Calculated properties

Task: estimate the DFT (PBEsol) result for ordered CsK0.75Rb0.25Te (P-43m, No. 215).
Answer: transverse wave speed c_T in a polycrystalline solid 1.161 km/s and Debye temperature derived from elastic moduli 104.2 K

Task: estimate the MACE-MPA-0 (machine-learned potential) result for the calcium aluminum indium oxide CaAlInO4 (P21/m, No. 11).
Answer: transverse wave speed c_T in a polycrystalline solid 2.684 km/s and Debye temperature derived from elastic moduli 380.3 K

Task: estimate the PET-OMat-S (machine-learned potential) result for the zirconium niobium titanium germanide ZrNb3Ti4Ge4 (Amm2, No. 38).
Answer: transverse wave speed c_T in a polycrystalline solid 3.218 km/s and Debye temperature derived from elastic moduli 415.5 K

Task: estimate the PET-OMat-S (machine-learned potential) result for intermetallic Ba3Rh6Zn2Cd (C2/m, No. 12).
Answer: transverse wave speed c_T in a polycrystalline solid 1.748 km/s and Debye temperature derived from elastic moduli 199.4 K

Task: estimate the PET-OMat-S (machine-learned potential) result for NaAg2BiBr4Cl2 (P1).
Answer: transverse wave speed c_T in a polycrystalline solid 1.044 km/s and Debye temperature derived from elastic moduli 111.9 K

Q: What does DFT (PBEsol) give for intermetallic ZrRhPdAu (Pmmm, No. 47)?
A: The transverse wave speed c_T in a polycrystalline solid is 2.722 km/s and the Debye temperature derived from elastic moduli is 359.7 K.

Task: estimate the DFT (PBEsol) result for MgV2S6 (C2/m).
Answer: transverse wave speed c_T in a polycrystalline solid 2.425 km/s and Debye temperature derived from elastic moduli 286.5 K

Q: What does DFT (PBEsol) give for the magnesium cadmium platinum oxide MgCdPtO4 (Imma, No. 74)?
A: The transverse wave speed c_T in a polycrystalline solid is 2.348 km/s and the Debye temperature derived from elastic moduli is 343.0 K.

Q: What does DFT (PBEsol) give for SiCO4 (P1, No. 1)?
A: The transverse wave speed c_T in a polycrystalline solid is 3.995 km/s and the Debye temperature derived from elastic moduli is 579.5 K.

Task: estimate the DFT (PBEsol) result for the indium gallium aluminum phosphide InGaAlP3 (Cc, No. 9).
Answer: transverse wave speed c_T in a polycrystalline solid 3.320 km/s, Debye temperature derived from elastic moduli 393.7 K and hole eff. mass (directional harmonic avg.) 0.242 m_e

Q: What does DFT (PBEsol) give for the hafnium aluminum nitride Hf2AlN (Immm, No. 71)?
A: The transverse wave speed c_T in a polycrystalline solid is 2.820 km/s and the Debye temperature derived from elastic moduli is 374.7 K.

Q: What does DFT (PBEsol) give for intermetallic Cr2Ru5Ir (I4/mmm, No. 139) (remark: not the ground state; doubtful)?
A: The transverse wave speed c_T in a polycrystalline solid is 3.791 km/s and the Debye temperature derived from elastic moduli is 533.9 K.

Q: What does DFT (PBEsol) give for B5P4Sb (Imm2, No. 44)?
A: The transverse wave speed c_T in a polycrystalline solid is 5.981 km/s and the Debye temperature derived from elastic moduli is 839.9 K.

Task: estimate the HSE06 hybrid DFT result for intermetallic LaYPt2 (Amm2, No. 38).
Answer: transverse wave speed c_T in a polycrystalline solid 1.682 km/s and Debye temperature derived from elastic moduli 196.2 K

Q: What does PBEsol0 give for the magnesium cadmium zinc oxide Mg2Cd3ZnO6 (C2, No. 5)?
A: The transverse wave speed c_T in a polycrystalline solid is 2.317 km/s and the Debye temperature derived from elastic moduli is 305.8 K.

Task: estimate the PET-OMat-S (machine-learned potential) result for K2Na2Cd4Bi3As (I4mm).
Answer: transverse wave speed c_T in a polycrystalline solid 0.822 km/s and Debye temperature derived from elastic moduli 87.38 K

Task: estimate the SevenNet-l3i5 (machine-learned potential) result for intermetallic Y3LuZn2In2 (I4mm, No. 107) (remark: doubtful: it relaxed to a cell whose proportions differ from the given one's by over 8%).
Answer: transverse wave speed c_T in a polycrystalline solid 1.520 km/s and Debye temperature derived from elastic moduli 175.7 K

Task: estimate the BEEF-vdW result for the barium yttrium oxide Ba2Y2O5 (C2/m, No. 12).
Answer: transverse wave speed c_T in a polycrystalline solid 2.665 km/s and Debye temperature derived from elastic moduli 339.7 K

Task: estimate the HISS result for WMoPt2 (Pmmm).
Answer: transverse wave speed c_T in a polycrystalline solid 3.045 km/s and Debye temperature derived from elastic moduli 410.4 K

Task: estimate the DFT (PBEsol) result for Ba2ZnCd3Al2Si2 (C2).
Answer: transverse wave speed c_T in a polycrystalline solid 2.654 km/s and Debye temperature derived from elastic moduli 307.6 K

Q: What does MACE-MPA-0 (machine-learned potential) give for intermetallic Y3Zn2CdIn6 (C2/m, No. 12)?
A: The transverse wave speed c_T in a polycrystalline solid is 2.204 km/s and the Debye temperature derived from elastic moduli is 253.6 K.

Q: What does DFT (PBEsol) give for the iron aluminum germanide Fe4Al3Ge (P4/mmm, No. 123)?
A: The transverse wave speed c_T in a polycrystalline solid is 4.097 km/s and the Debye temperature derived from elastic moduli is 601.1 K.

Q: What does DFT-LDA give for the gallium vanadium oxide GaVO4 (Cmcm, No. 63)?
A: The transverse wave speed c_T in a polycrystalline solid is 3.649 km/s and the Debye temperature derived from elastic moduli is 540.8 K.

Task: estimate the SevenNet-l3i5 (machine-learned potential) result for intermetallic Ta2Nb4Mo3W3 (Cm, No. 8).
Answer: transverse wave speed c_T in a polycrystalline solid 1.958 km/s and Debye temperature derived from elastic moduli 256.3 K